1. RuNiCo in P3m1, on the lattice of RuIrCo: DFT-PBE (remark: doubtful) net moment 0.0 μB per atom
2. TiVO4 in P-421m, -1.5% uniaxial strain along [110]: DFT-PBEsol net moment 0.2 μB per atom
3. CaFe2O4 in I41/amd: MS2 net moment 0.0 μB per atom
4. LiVSSe in Cm: DFT-PBEsol net moment 0.0 μB per atom